Calculations on 4H(a)-tantalum diselenide with BEEF-vdW yield a density of states within about 0.4 eV of the Fermi level of 0.671 states/eV per atom. Calculations on a neutral Ga-on-In antisite in Ti2Pd2InGa (P-6m2) (36-atom cell, from the pure elements) with r²SCAN yield a formation energy of -0.69 eV. Calculations on a Zn-for-Al substitution (ZnAl) in orthorhombic silver aluminate (1-in-8 replacement) with r²SCAN yield a net spin moment of the cell of 1 μB and a largest spin moment on one atom of 0.108 μB. With HSE, we obtain for orthorhombic rubidium lithium arsenide (Rb₂LiAs) (Cmcm) a computed smallest direct gap of 1.402 eV. With PBE0, we obtain for triclinic Cd₂SiGeP₂As₂ (P1) a computed band gap of 2.26 eV. With r2SCAN+D3(BJ)-ATM+SOC, we obtain for tetragonal titanium copper germanide (TiCu₂Ge) (P4/mmm) a formation energy of -0.26 eV per atom. With GGA-PBEsol, we obtain for the (10-10) surface of Zr3Ir2AuAl3 (P-62m) (18.9 Å film) a work function of 4.02 eV. Calculations on monoclinic KCdFBrCl (Pm) with r²SCAN (remark: doubtful) yield a hole mass (harmonic mean over directions) of 1.287 m_e. With WC, we obtain for cubic B₄AsP₃ (P4̄3m) a formation energy of -0.33 eV per atom. Calculations on a (001)-oriented slab of Zr₂C (dizirconium carbide) (ca. 9 Å thick, outermost zirconium exchanged for vanadium) with HISS yield a computed band gap of 0.00 eV. With r²SCAN, we obtain for tetragonal Ti₂ZnAl intermetallic (P4/mmm) a lattice constant a of 2.813 Å and a lattice constant c of 7.880 Å. Calculations on the (001) face of tetragonal OsAl₂ intermetallic (I4/mmm) (12.4-Å-thick slab) with rSCAN yield a work function of 3.17 eV. Calculations on triclinic W₄Sn₂TeS₇Se₄ (P1) (far configuration) with optB88-vdW (remark: doubtful: the cells may differ in a second way, such as a distortion that only some of them made, so their differences needn't come from the stated change) yield a computed widest gap near the Fermi level of 0.261 eV and a computed gap between filled and empty levels of 0.261 eV. Calculations on Zr substituting for In in TiAl3-type Pd3In (I4/mmm) (1 in 8) with MACE-MPA-0 (machine-learned potential) yield a substitution energy of -1.30 eV. With LDA, we obtain for a neutral Sb-on-In antisite in InAl3As2Sb2 (R3m) (32-atom cell, from the pure elements) (remark: doubtful: it includes the strain energy of another functional's geometry) a formation energy of 1.71 eV. Calculations on orthorhombic lanthanum aluminum germanide (La₂Al₂Ge) (Cmcm) with GGA-PBEsol yield a volume of 24.9 Å³ per atom. Calculations on a Ce-for-La substitution (CeLa) (site 2 of 2) in rhombohedral calcium lanthanum zirconium oxide (CaLa₂ZrO₆) (R3) (1-in-6 replacement) with r²SCAN yield a substitution energy of 0.17 eV. Calculations on the (100) surface of Sr2HfS4 (Pbam) (18.2 Å film) with rev-vdW-DF2 (remark: doubtful: it includes the strain energy of another functional's geometry) yield a surface energy of 1.02 J/m². With PET-OMat-S (machine-learned potential), we obtain for a Sn-for-Ga substitution (SnGa) (site 2 of 6) in trigonal Ga₃P₂As (P3m1) (1-in-24 replacement) a substitution energy of 1.07 eV. With rev-vdW-DF2, we obtain for monoclinic In₃GaTeSe₃ (Cm) a volume of 30.0 Å³ per atom. Calculations on C substituting for O (5-fold site) in Ti4O5 (I4/m) (20% C) with WC yield a density of states within about 0.4 eV of the Fermi level of 0.347 states/eV per atom. With BEEF-vdW, we obtain for the (110) face of monoclinic Ag₈In₃ intermetallic (C2/m) (7.4-Å-thick slab) a work function of 4.43 eV. Calculations on monoclinic Ga₆NP₃As₂ (Pm) with LDA yield a computed band gap of 0.00 eV. With r²SCAN, we obtain for orthorhombic Ti₂Au₂AlIn intermetallic (Amm2) a bulk modulus of 135 GPa.